Computed values

HgCd6Te7 in No. 160; Stillinger-Weber (force field); bulk modulus: 43 GPa
Ni2CoFeMn2 in No. 156; PET-OMat-S (machine-learned potential); bulk modulus: 139 GPa
TiGe2O6 in No. 162, fixed ZrGe2O6 cell; DFT-r2SCAN; bulk modulus: 165 GPa
Pu3Cd in P4mm; DFT-PBEsol; bulk modulus: 81 GPa
CuPt2Ta in No. 123; PET-OMat-S (machine-learned potential); bulk modulus: 195 GPa
Zr3Au2In in P4/mmm; PET-MAD-S 1.6 (machine-learned potential); bulk modulus: 103 GPa
Pb4Sn3Te7 in R3m; SevenNet-0 (machine-learned potential); bulk modulus: 39 GPa
AlAuV4Si2 in No. 187; DFT-HSE06; bulk modulus: 142 GPa